When a substitutional La impurity at the Al site in corundum (Al2O3) (charge +2, spin 1, about C1 symmetry, nucleus: Al with 5 O at 1.78 to 2.01 Å, 2.25 Å from the atom with the most spin, mean of 2 alike) is calculated with HSE06, the aluminum-27 nuclear quadrupole coupling eQV_zz/h is -8.00 MHz, the η is 0.80, the Voronoi atomic spin population ρ is -0.006 electrons, the s contribution to the site's PAW-sphere spin magnetisation is -0.002 electrons, the spin-up minus spin-down p occupation in the atom's PAW sphere is -0.004 electrons and the d-projected spin magnetization within the atom's PAW sphere is -0.001 electrons.
When Al on N's site in wurtzite AlN (space group P63mc) (charge -1, spin 1/2, about Cs symmetry, nucleus: Al with 3 N at 1.91 to 1.92 Å and 1 Al at 2.27 Å, 2.27 Å from the atom with the most spin) is calculated with PBEsol on HSE06 geometries, the aluminum-27 nuclear quadrupole coupling eQV_zz/h is -1.98 MHz and the Voronoi atomic spin population ρ is 0.003 electrons.